compound & space group & functional & remark & result \\
\hline
Al3CuIr2Zr3 & No. 189 & MS2 & - & electronic density of states near the Fermi level (within about 0.2 eV) 0.357 states/eV per atom \\
SnCuNiRh & No. 216 & DFT-r2SCAN & doubtful: a missing or small moment may come from starting with too little spin, or none & electronic density of states near the Fermi level (within about 0.2 eV) 0.586 states/eV per atom; average Fermi velocity 4.639 10⁵ m/s \\
SnMg2SiAs4 & No. 82 & PET-OMAD-S (machine-learned potential) & - & shear modulus (VRH average) 22.38 GPa; Hill-averaged Young's modulus 59.04 GPa; C11 76.33 GPa; C12 44.22 GPa; C13 45.05 GPa; C33 68.80 GPa \\
InTlSr2Br5Cl & No. 1 & DFT-HSE06 & - & calculated minimum direct energy gap 4.419 eV \\
Hf3TiN4 & I4/mmm & optB88-vdW & - & calculated electronic band gap 0.00 eV \\
AlCoMn & No. 129 & HSE12 & doubtful: it relaxed to a cell whose proportions differ from the given one's by over 8% & net spin moment 1.97 μ_B/atom \\
Al3WHf2 & No. 166 & rMS-RPBEl & - & electronic density of states near the Fermi level (within about 0.2 eV) 0.639 states/eV per atom \\
1T-tantalum ditelluride & No. 164 & LDA+SOC & without LO-TO splitting & highest optical phonon frequency at Γ 219 cm⁻¹ \\
PbGe2Si7 & No. 160 & PET-OMat-S (machine-learned potential) & - & C44 37.09 GPa; Poisson's ratio from the Hill-averaged bulk and shear moduli 0.244; aggregate compressional wave velocity VP 5.553 km/s; polycrystalline transverse sound velocity 3.232 km/s; Debye temperature derived from elastic moduli 376.3 K \\
KHTe & No. 11 & DFT-r2SCAN & - & formation energy per atom -0.64 eV per atom \\
RuMoV2 & No. 123 & DFT-r2SCAN & - & average volume per atom 13.8 Å^3/atom \\
Sb4Se3 & No. 166 & MACE-MPA-0+D3(BJ) (machine-learned potential) & without LO-TO splitting & highest optical phonon frequency at Γ 177 cm⁻¹ \\